First-principles data

Task: estimate the r²SCAN+rVV10 result for CH3 adsorbed on fluorinated monoclinic HfO2(-111), with 18.3 F per nm² (coverage 0.76 per nm², intact) (remark: the surface is metastable, as it has a lower form).
Answer: shortest bond from adsorbate C to surface Hf 3.18 Å and largest change in C-H bond length on adsorption 0.004 Å